Calculated properties

- tetragonal Cs₂BaPbI₆ (P4/mmm, no. 123): DFT (PBE) atomic volume 57.3 Å3/atom